Computed values

Sb8S9 [R-3m], (0001) surface, ending in Sb over Sb and, on the other side, ending in S over Sb, S, Sb, S, S, Sb, S, Sb, S and S
functional: r2SCAN+rVV10
average surface energy: 0.16 J m-2
cleavage energy: 19.8 meV/Å^2
mean surface stress (f_xx + f_yy)/2 (tension positive): 0.6 N/m

C3 Si1 Zr4(0001) slab [No. 194], Zr-terminated, with C beneath and, on the other side, Si-terminated, with Zr beneath
functional: r²SCAN
average surface energy: 2.24 J m-2
mean surface stress (f_xx + f_yy)/2 (tension positive): -0.6 N/m

LaCo5 [Imma], (110) surface, ending in Co over Co and LaCo2 and, on the other side, ending in Co over LaCo2
functional: r²SCAN
average surface energy: 1.81 J m-2
mean surface stress (f_xx + f_yy)/2 (tension positive): 1.3 N/m

Rh1 Sc6 Te2(112̄0) slab [No. 189], Sc-terminated, with 2 Sc beneath and, on the other side, Sc-terminated, with 2 Sc and RhTe₂ beneath
functional: r²SCAN
average surface energy: 0.98 J m-2
mean surface stress (f_xx + f_yy)/2 (tension positive): 0.0 N/m

Co2 K6 O5(110) slab [No. 136], K₆Co₂O₆-terminated, with K beneath and, on the other side, K-terminated, with CoO₂ beneath
functional: r2SCAN+U
remark: The ionisation energy lies outside the usual range, so it may be wrong
average surface energy: 0.39 J m-2
occupied surface-state level above the bulk VBM: 0.24 eV
unoccupied surface-state depth (E_c − E_ss): 1.13 eV
mean surface stress (f_xx + f_yy)/2 (tension positive): 0.5 N/m

Hf1 P1 Ti1(0001) slab [No. 189], Hf₃P-terminated, with Ti₃P₂ beneath and, on the other side, Ti₃P₂-terminated, with Hf₃P beneath
functional: r²SCAN
average surface energy: 2.21 J m-2
mean surface stress (f_xx + f_yy)/2 (tension positive): 2.7 N/m

Co7 Ni1(110) slab [No. 225], Co₃Ni-terminated, with 4 Co beneath and, on the other side, terminated by 4 Co, with Co₃Ni beneath
functional: r²SCAN
average surface energy: 2.66 J m-2
mean surface stress (f_xx + f_yy)/2 (tension positive): 1.3 N/m

Mg3 O11 Ta6(011̄1) slab [No. 164], Mg-terminated, with Ta beneath and, on the other side, Ta₄O₅-terminated, with Mg beneath
functional: r²SCAN
average surface energy: 1.82 J m-2
mean surface stress (f_xx + f_yy)/2 (tension positive): 0.7 N/m

Ni1 Sn1 Y1(112̄1) slab [No. 189], terminated by 2 Ni, with 2 Y beneath and, on the other side, NiSn-terminated, with Y beneath
functional: r²SCAN
average surface energy: 1.19 J m-2
mean surface stress (f_xx + f_yy)/2 (tension positive): 1.4 N/m

Mg1 Y1 Zn1(101̄0) slab [No. 189], Zn-terminated, with Y beneath and, on the other side, Mg-terminated, with Mg1 Y1 Zn1 beneath
functional: r²SCAN
average surface energy: 1.25 J m-2
mean surface stress (f_xx + f_yy)/2 (tension positive): 0.6 N/m

YNiGa4 [Cmcm], (010) surface, ending in 2 Ga over Ga and, on the other side, ending in Ga over Y
functional: r²SCAN
average surface energy: 1.21 J m-2
mean surface stress (f_xx + f_yy)/2 (tension positive): 1.1 N/m

Au4 Ga1 Si3 Sr2(100) slab [No. 115], SrAu₂Si₂-terminated, with SrAu₂GaSi beneath and, on the other side, SrAu₂GaSi-terminated, with SrAu₂Si₂ beneath
functional: r²SCAN
average surface energy: 0.90 J m-2
mean surface stress (f_xx + f_yy)/2 (tension positive): 1.7 N/m

CdZn3Se4 [Amm2], (001) surface, ending in half a plane of CdZn over Se and, on the other side, ending in half a plane of CdZn over 2 Se
functional: r2SCAN+rVV10
average surface energy: 0.67 J m-2
mean surface stress (f_xx + f_yy)/2 (tension positive): -0.1 N/m

Al4 La1 Pd1(001) slab [No. 63], Al-terminated, with Al and LaPdAl beneath and, on the other side, Al-terminated, with LaPdAl beneath
functional: r²SCAN
average surface energy: 1.41 J m-2
mean surface stress (f_xx + f_yy)/2 (tension positive): 0.6 N/m

Ti2P [P-62m], (11-20) surface, ending in 2 Ti over 3 P and, on the other side, ending in Ti over 2 Ti
functional: r²SCAN
average surface energy: 2.14 J m-2
mean surface stress (f_xx + f_yy)/2 (tension positive): 2.1 N/m

YCoNiSi2 [I-4m2], (103) surface, ending in Co over Si and, on the other side, ending in Ni over Si
functional: r²SCAN
average surface energy: 1.69 J m-2
mean surface stress (f_xx + f_yy)/2 (tension positive): 0.4 N/m

Co1 Ga8 Y2(100) slab [No. 123], Y₂CoGa₃-terminated, with 5 Ga beneath and, on the other side, terminated by 5 Ga, with Y₂CoGa₃ beneath
functional: r²SCAN
average surface energy: 1.06 J m-2
mean surface stress (f_xx + f_yy)/2 (tension positive): 2.0 N/m

Zr2NiAl3 [R-3m], (0001) surface, ending in 3 Al over Zr and, on the other side, ending in Zr over Ni
functional: r²SCAN
average surface energy: 2.06 J m-2
mean surface stress (f_xx + f_yy)/2 (tension positive): 1.0 N/m

Mg3 Mn1 Ni2(110) slab [No. 227], terminated by 2 Mg, with Mn and Ni beneath and, on the other side, terminated by 2 Mg, with Ni beneath
functional: r²SCAN
average surface energy: 1.41 J m-2
mean surface stress (f_xx + f_yy)/2 (tension positive): 0.9 N/m

C1 In2 La6 O1(100) slab [No. 225], La₂In₂-terminated, with La₄CO beneath and, on the other side, La₄CO-terminated, with La₂In₂ beneath
functional: r²SCAN
average surface energy: 0.88 J m-2
mean surface stress (f_xx + f_yy)/2 (tension positive): 1.1 N/m

Mn2CoAl3 [P4/mmm], (100) surface, ending in Mn2Co over 3 Al and, on the other side, ending in 3 Al over Mn2Co
functional: r²SCAN
average surface energy: 2.14 J m-2
mean surface stress (f_xx + f_yy)/2 (tension positive): 1.4 N/m

Mo1 Pt1 Ta6(001) slab [No. 139], MoPt-terminated, with 2 Ta beneath and, on the other side, terminated by 2 Ta, with 2 Ta and 2 Ta beneath
functional: r²SCAN
average surface energy: 3.05 J m-2
mean surface stress (f_xx + f_yy)/2 (tension positive): 0.9 N/m

Y-124 (Y124), (010) surface, Ba-terminated, with O beneath and, on the other side, Cu-terminated, with 2 O beneath
functional: r²SCAN
average surface energy: 0.83 J m-2
mean surface stress (f_xx + f_yy)/2 (tension positive): 1.4 N/m

C1 Er2 Fe2 Si2(100) slab [No. 12], Er-terminated, with C beneath and, on the other side, Si-terminated, with Fe beneath
functional: r²SCAN
average surface energy: 2.08 J m-2
mean surface stress (f_xx + f_yy)/2 (tension positive): 0.6 N/m

Co1 Ru3(101̄0) slab [No. 187], CoRu-terminated, with 2 Ru beneath and, on the other side, terminated by 2 Ru, with CoRu beneath
functional: r²SCAN
average surface energy: 2.71 J m-2
mean surface stress (f_xx + f_yy)/2 (tension positive): 1.1 N/m

Al1 Ba1 Ge1(0001) slab [No. 187], Ba-terminated, with AlGe beneath and, on the other side, AlGe-terminated, with Ba beneath
functional: r²SCAN
average surface energy: 0.81 J m-2
mean surface stress (f_xx + f_yy)/2 (tension positive): 0.8 N/m

Al1 Ge1 Pd5(001) slab [No. 123], Ge-terminated, with 2 Pd beneath and, on the other side, terminated by 2 Pd, with PdAl beneath
functional: r²SCAN
average surface energy: 1.73 J m-2
mean surface stress (f_xx + f_yy)/2 (tension positive): 1.3 N/m

Co1 Cr4 Ni1 S8(100) slab [No. 216], Cr₂S₄-terminated, with Co, Cr₂S₄ and Ni beneath and, on the other side, Ni-terminated, with Cr₂S₄ beneath
functional: r²SCAN
average surface energy: 0.80 J m-2
mean surface stress (f_xx + f_yy)/2 (tension positive): 0.3 N/m

TiNb5Ir2 [P-4m2], (100) surface, ending in TiNbIr over Nb and, on the other side, ending in Nb over Nb2Ir
functional: r²SCAN
average surface energy: 2.72 J m-2
mean surface stress (f_xx + f_yy)/2 (tension positive): 3.1 N/m

As1 Cd1 Sb1 Sn1(110) slab [No. 9], Cd-terminated, with As beneath and, on the other side, Sb-terminated, with Cd, Sb and Sn beneath
functional: r2SCAN+rVV10
average surface energy: 0.63 J m-2
mean surface stress (f_xx + f_yy)/2 (tension positive): 1.1 N/m

Ag1 Ba8 Bi5(110) slab [No. 82], terminated by a half-occupied layer of Ag, with Ba beneath
functional: r2SCAN+rVV10
average surface energy: 0.58 J m-2
mean surface stress (f_xx + f_yy)/2 (tension positive): -0.2 N/m

FeBe5 [F-43m], (111) surface, ending in 3 Be over Fe and, on the other side, ending in Be over Be and Fe
functional: r²SCAN
average surface energy: 2.05 J m-2
mean surface stress (f_xx + f_yy)/2 (tension positive): 1.1 N/m